First-principles data

TaNb5 (C2/m)
functional: HSE06 hybrid DFT
formation energy from the elements: 0.0 eV per atom

Zn3NF3 (Pm-3m)
functional: TPSSh
calculated bandgap: 2.2 eV

AsScSeTe2 (R-3m)
functional: HSE06 hybrid DFT
calculated smallest valence-to-conduction band gap at the same k-point: 0.689 eV

ordered ScAl0.5Ga0.5 (P4/mmm)
functional: DFT (PBEsol)
formation energy from the elements: -0.5 eV per atom

LuBiV2O8 (I-4m2)
functional: HSE06 hybrid DFT
remark: doubtful: it includes the strain energy of another functional's geometry
enthalpy of mixing ΔH_mix from the I41/amd end members BiVO4 and LuVO4: 9.327 meV/atom

Al2CTe (I-42d)
functional: r2SCAN meta-GGA
formation energy from the elements: -0.3 eV per atom

InAu2AsSe4 (P1)
functional: PET-OMat-S+D3(BJ) (machine-learned potential)
average volume per atom: 26 Å^3/atom

LaMgNi2Ga2 (P-3m1), under 3 GPa pressure
functional: r2SCAN+rVV10
average volume per atom: 17 Å^3/atom

VOsSb (F-43m)
functional: DFT (PBEsol)
density ρ: 11.07 g/cc
mean nearest-neighbour (NN) spacing: 2.605 Å
a-axis lattice constant: 6.017 Å
Os-site bond length averaged over the 8 nearest neighbours: 2.605 Å

WNbCSi (Pmm2)
functional: r2SCAN+SOC
electronic DOS in a window of about ±0.2 eV centered on the Fermi energy: 0.444 states/eV per atom
avg. Fermi velocity v_F: 3.890 10⁵ m/s

Sr6As3I2Cl (C2/m)
functional: DFT (PBEsol)
hole effective mass (harmonic mean over directions): 0.575 m₀
Voigt–Reuss–Hill shear modulus: 17.70 GPa
VRH Young's modulus: 44.26 GPa
maximum zone-centre vibrational frequency of the computational cell: 169.9 cm^-1
enthalpy of mixing ΔH_mix from the R-3m end members Sr2AsCl and Sr2AsI: 13.60 meV/atom
ν (Hill average): 0.250

Cs2AcLaTeS3 (Pm)
functional: r2SCAN meta-GGA
remark: doubtful
effective mass of electrons: 0.57 m₀

Ba5Sb3P (Cmc21)
functional: DFT (PBEsol)
formation energy from the elements: -1.1 eV per atom

BeZnI2Br2 (C2)
functional: rVV10
formation energy from the elements: -1.0 eV per atom

Ga2Ge2TeS (P2/m)
functional: DFT-LDA
formation energy from the elements: -0.3 eV per atom

Pb3SnS4 (C2/m), +1.5% biaxial strain in the (001) plane, other dimensions held
functional: r2SCAN meta-GGA
mean nearest-neighbour (NN) spacing: 2.957 Å
minimum distance from Pb to its nearest neighbors: 2.966 Å
maximum distance from Pb to its first-shell neighbors: 3.040 Å

Fe3Ge (Fm-3m), +3% biaxial strain in the (110) plane
functional: MACE-MPA-0 (machine-learned potential)
remark: without LO-TO splitting
ω_max(Γ): 248 cm^-1

Al4PN3 (Pm-3m)
functional: PET-OMat-S (machine-learned potential)
θ_D from the mean sound velocity: 920.1 K

Sc3Ga (Pm-3m)
functional: DFT (PBEsol)
electron-phonon resistivity at 300 K: 68 μΩ·cm

SnPb3STeSe2 (Pmm2), -1% uniaxial strain parallel to [100]
functional: DFT (PBEsol)
lowest ω_opt(Γ) (< 0 if imaginary): 26.56 cm^-1

ordered Sn0.5Ge0.5N (P63/mmc)
functional: DFT (PBEsol)
lowest ω_opt(Γ) (< 0 if imaginary): -83.41 cm^-1

ordered ZnS0.25Te0.75 (Amm2)
functional: Stillinger-Weber (force field)
average volume per atom: 26 Å^3/atom

Rh2Cu3 (I4/mmm)
functional: DFT-LDA
remark: doubtful
magnetic moment: 0.0 Bohr magnetons per atom

NbMoS3Se (P3m1)
functional: HSE06+D3(BJ)
electronic DOS in a window of about ±0.2 eV centered on the Fermi energy: 0.357 states/eV per atom
Voigt–Reuss–Hill shear modulus: 44.25 GPa
VRH Young's modulus: 109.5 GPa
second-order elastic constant C11: 227.3 GPa
second-order elastic constant C12: 60.18 GPa
second-order elastic constant C13: 10.97 GPa